First-principles data

Cl-loss channel forming IrH2⁻ in DEA to gaseous IrH2Cl / CCSD(T)//ωB97X-D3(BJ) (remark: not checked against measurements; a ground state's spin is unsure) / thermochemical threshold energy at 0 K 2.30 eV
C2H5(ads) → CH3(ads) + CH2(ads) on mixed-terminated (N/Ti) TiN(100) / harmonic transition-state theory on optB88-vdW//rev-vdW-DF2 (remark: the same calculation in rev-vdW-DF2 missed its lab check on barriers) / log10 of the forward rate constant in s⁻¹ (200 °C) -13.0 / log10 of the forward rate constant in s⁻¹ (300 °C) -8.6 / log10 of the forward rate constant in s⁻¹ (400 °C) -5.4 / log10 of the backward rate constant in s⁻¹ (300 °C, per site at unit coverages) 1.5
•Si≡C3 center with H added close to the interface of SiO2 with (1-100)-oriented 4H-SiC, interface 2, depth 0.4 Å on the 4H-SiC side / r2SCAN (remark: one site in one model; one charge is only metastable; a lower structure may be missing; the defect moves or rebonds away from this site; the same calculation in HSE06 missed its lab check) / transition level above valence band of 4H-SiC (+1/0) -0.11 eV
the gas-phase ion-pair formation e⁻ + BCl2(NMe2) → BCl2⁺ + NMe2⁻ + e⁻ / PBE0-D3(BJ)//ωB97X-D3(BJ) (remark: not checked against measurements) / thermochemical threshold energy at 0 K 12.23 eV
aqueous conversion of [Fe(C6H5N3)(H2O)5]³⁺ (octahedral, sextet, ligand bound by 1 ring N, protonated at ring N) to [Fe(C6H5N3)(H2O)6]³⁺ (capped trigonal prismatic, sextet, ligand bound by 1 ring N, protonated at ring N), balanced by liquid water; ligand, in any protonation state: benzotriazole / LC-ωPBE-D3(BJ)/SMD//B3LYP-D4 with no outer waters (remark: not checked against measurements) / standard Gibbs energy change at 25 °C 42.6 kJ/mol
Y-doped tetragonal (P42/nmc) ZrO2 with Y on 12.5% of cation sites and compensating vacancies on 3.12% of O sites, unstressed, disorder represented by a single Zr28Y4O62 quasirandom cell / HSE06 (remark: not checked against measurements) / computed band gap (counting any defect levels) 5.59 eV
Co(EtCp) adsorbed on Si-terminated CoSi2(111) precovered with 16.1 Si per nm², 1.49 nm² cell / optB88-vdW//rev-vdW-DF2 (remark: the same calculation in rev-vdW-DF2 missed its lab check on clean surfaces) / formation energy (against Co(s), CH4(g) and H2(g)) 5.38 eV
amorphous Si3N4 with 4.3 NH2 and 4.3 NH per nm², reaction N-H* + Ta(NMe2)5 → N-Ta(NMe2)4* + HNMe2 (Ta(NMe2)5 = pentakis(dimethylamido)tantalum), 1.16 nm² cell, gas at 10 Pa / transition-state theory on optB88-vdW//r²SCAN+rVV10 (remark: not checked against measurements; its edge-sharing tetrahedra may be unusually reactive; one patch of a glass that a learned potential made; the slab has a lower form) / log10 of the rate constant of desorption of the gaseous product in s⁻¹ (250 °C) 12.9